ZnSe, (110) film, about 8 Å thick, with Te for the outermost Se by GGA-PBEsol => valence band maximum below the vacuum level 5.04 eV
rhombohedral PbBrI (space group R3m), sheet, 2L by GGA-PBE (remark: doubtful) => valence band maximum below the vacuum level 6.36 eV
monoclinic ordered W0.5Mo0.5O3 (space group Pm), sheet, 2L by rev-vdW-DF2 (remark: doubtful) => valence band maximum below the vacuum level 7.87 eV
B1 aluminum nitride(110), 7.2 Å thick film by GGA-PBEsol => valence band maximum below the vacuum level 4.53 eV; vs lab value: AlN (P63mc): ionisation energy 9.5 eV (air-exposed epitaxial film, unchanged after sputter and anneal, synchrotron ARUPS)